DFT results

amorphous SiO2 with 4.1 OH per nm², band of the torsion of OH bonded to Si (one mode per cell) at the reacting site before the step O-H* + SiMe2(NMe2)2 → O-SiMe(NMe2)2* + CH4, 1.5 nm² cell by r²SCAN+rVV10 (remark: such values missed their lab check in r2SCAN+rVV10; one small patch, and a learned potential made the glass; less sure, as it couples to atoms that were held) → harmonic wavenumber 504 cm-1, harmonic wavenumber with D in place of H 365 cm-1